Simulation summary

At the r²SCAN+rVV10 level, the reaction HfCp(NMe2)3 → C11H22HfN3* + H* (by C-H scission; HfCp(NMe2)3 = (cyclopentadienyl)tris(dimethylamido)hafnium) at a full inhibitor layer of butanoic acid (bound by nPrCOOH → C4H7O* + O* + ½ H2; 4.0 per nm²) on clean (110) facet of W (1.48 nm² supercell) shows a length of the reacting C–H bond in the transition-state structure of 1.70 Å, a length of the reacting H–W bond in the transition-state structure of 2.04 Å and a length of the reacting C–W bond in the transition-state structure of 3.30 Å.
According to r²SCAN+rVV10, the reaction Ru(EtCp)2 → C14H17Ru* + H* (by C-H scission; Ru(EtCp)2 = bis(ethylcyclopentadienyl)ruthenium) at a full inhibitor layer of ethanethiol (bound by EtSH → C2H5S* + ½ H2; 6.3 per nm²), less one molecule per cell, on clean (0001) facet of Ru (1.57 nm² supercell) (remark: an unconfirmed saddle) has a length of the reacting C–H bond in the transition-state structure of 1.58 Å, a length of the reacting H–Ru bond in the transition-state structure of 1.71 Å and a length of the reacting C–Ru bond in the transition-state structure of 2.30 Å.
According to r²SCAN+rVV10, the reaction Ru(EtCp)2 → C14H17Ru* + H* (by C-H scission; Ru(EtCp)2 = bis(ethylcyclopentadienyl)ruthenium) at a full inhibitor layer of 1,3-dimethylimidazol-2-ylidene (bound by IMe → C5H7N2* + ½ H2; 3.4 per nm²), less one molecule per cell, on bare Cu(111) (1.48 nm² cell) (remark: an unconfirmed saddle) has a length of the reacting C–H bond in the transition-state structure of 1.69 Å, a length of the reacting H–Cu bond in the transition-state structure of 1.59 Å and a length of the reacting C–Cu bond in the transition-state structure of 2.19 Å.
According to r²SCAN+rVV10, the reaction Mo(PhEt)2 → C16H19Mo* + H* (by C-H scission; Mo(PhEt)2 = bis(ethylbenzene)molybdenum) at a full inhibitor layer of acetic acid (bound by AcOH → C2H3O* + O* + ½ H2; 3.9 per nm²), less one molecule per cell, on clean (110) facet of Mo (1.54 nm² supercell) (remark: an unconfirmed saddle; the inhibitors move aside, over an unknown barrier) has a length of the reacting C–H bond in the transition-state structure of 1.52 Å, a length of the reacting H–Mo bond in the transition-state structure of 1.83 Å and a length of the reacting C–Mo bond in the transition-state structure of 2.44 Å.